rhombohedral silver antimony ditelluride, p-type conduction
functional: HSE06+SOC
S at carrier concentration 1e+18 cm⁻³ and T = 300 K: 25 μV K⁻¹
S at carrier concentration 1e+19 cm⁻³ and T = 300 K: 27 μV K⁻¹
S at carrier concentration 1e+20 cm⁻³ and T = 300 K: 39 μV K⁻¹
S at carrier concentration 1e+21 cm⁻³ and T = 300 K: 45 μV K⁻¹

Cu2Sc2O5 [Pna21]
functional: r2SCAN and HSE06
highest polar LO phonon frequency: 698 cm-1

Sr2FeH6 [Fm-3m], electrons
functional: r2SCAN+SOC
highest power factor normalised by the relaxation time at 300 K: 15 ×10¹⁰ W/(m K² s)
highest power factor normalised by the relaxation time at 600 K: 41 ×10¹⁰ W/(m K² s)
highest power factor normalised by the relaxation time at 900 K: 62 ×10¹⁰ W/(m K² s)

hexagonal TaRu3 [P-6m2], at a temperature of 300 K
functional: r²SCAN
remark: metallic, and in good metals electrons carry most of the heat; the lattice part leaves out scattering by electrons, so may be too high
electronic thermal conductivity LσT at 300 K (Wiedemann–Franz): 32 W/(m·K)
phonon thermal conductivity (κph): 13 W/(m·K)
lattice contribution to thermal conductivity in the isotopically pure limit: 14 W/(m·K)
κL at 100 nm grain size: 10 W/(m·K)
lattice thermal diffusivity (D_lat): 4.8 mm²/s
volumetric heat capacity at constant volume: 2.68 MJ/(m³ K)
Cv-weighted anharmonic phonon linewidth as % of frequency: 0.76

tetragonal BaSr11Al4O16F4 [P422]
functional: r²SCAN
rms displacement of Ba along c at 298 K: 0.076 Å
rms displacement of Ba perpendicular to c at 298 K: 0.081 Å
rms displacement of Sr along c at 298 K: 0.082 Å
rms displacement of Sr perpendicular to c at 298 K: 0.085 Å
rms displacement of Al along c at 298 K: 0.058 Å
rms displacement of Al perpendicular to c at 298 K: 0.070 Å

CsTiBr3 [C2/m]
functional: r2SCAN+U+rVV10
one-dimensional r.m.s. amplitude of vibration of cesium atoms at 298 K: 0.182 Å
one-dimensional r.m.s. amplitude of vibration of titanium atoms at 298 K: 0.134 Å
one-dimensional r.m.s. amplitude of vibration of bromine atoms at 298 K: 0.152 Å

hexagonal SrAgAs [P63/mmc], p-type conduction
functional: r2SCAN+SOC
remark: The undoped crystal's own electrons and holes change the coefficient by 10 μV/K or more up to 10¹⁸ per cm³ at 300 K, up to 10¹⁹ at 600 K and up to 10¹⁹ at 900 K, and the second set's often at heavier doping and lower temperature too. Those values, of which some even have their sign reversed, hang on the gap, and on giving electrons and holes the same relaxation time. r2SCAN usually makes a gap too narrow. HSE06 gives these bands a gap of 0.32 eV
S at carrier concentration 1e+18 cm⁻³ and T = 300 K: 184 μV K⁻¹
S at carrier concentration 1e+19 cm⁻³ and T = 300 K: 152 μV K⁻¹
S at carrier concentration 1e+20 cm⁻³ and T = 300 K: 56 μV K⁻¹

rhombohedral NaCrSeS [R3m]
functional: r²SCAN
upper limit of the phonon spectrum: 337 cm-1
highest longitudinal-optic mode frequency at the Brillouin zone centre: 331 cm-1
mean phonon frequency: 195 cm-1
Debye temperature θD from the average phonon frequency: 374 K
maximum phonon gap: 0 cm-1
energy of zero-point lattice vibrations: 36.3 meV atom⁻¹

CaSc2Se4 [P2/m], holes
functional: r2SCAN+SOC
remark: The undoped crystal's own electrons and holes change the coefficient by 10 μV/K or more up to 10¹⁸ per cm³ at 900 K, and the second set's often at heavier doping and lower temperature too. Those values hang on the gap, and on giving electrons and holes the same relaxation time. r2SCAN usually makes a gap too narrow. HSE06 gives these bands a gap of 1.42 eV
maximum PF/τ at 300 K with a Seebeck coefficient of at least 100 μV/K in magnitude: 3.3 ×10¹⁰ W/(m K² s)

PS3F [Pc]
functional: HSE
ε_inf: 3.74
refractive index: 1.93
optical birefringence: 0.170
below-gap reflectance: 0.101
high-frequency polarizability α∞: 12.8 Å³ per formula unit

α-hafnium oxyphosphate, p-type conduction
functional: r2SCAN+SOC
highest power factor normalised by the relaxation time at 300 K: 10 ×10¹⁰ W/(m K² s)
highest power factor normalised by the relaxation time at 600 K: 19 ×10¹⁰ W/(m K² s)
highest power factor normalised by the relaxation time at 900 K: 20 ×10¹⁰ W/(m K² s)

tetragonal LaOs2Si2 [I4/mmm]
functional: PBEsol+SOC
room-temperature resistivity: 21.0 micro-ohm cm